* monoclinic KOsBeH7 in #4: r2SCAN meta-GGA volume 11.2 Å³/atom
* orthorhombic Fe3Co3Rh2 in #38: r2SCAN meta-GGA volume 12.3 Å³/atom
* rhombohedral GeTa2Te6 in #166: r2SCAN+rVV10 volume 28.2 Å³/atom
* tetragonal BaMgAsF in #129: r2SCAN+rVV10 volume 22.9 Å³/atom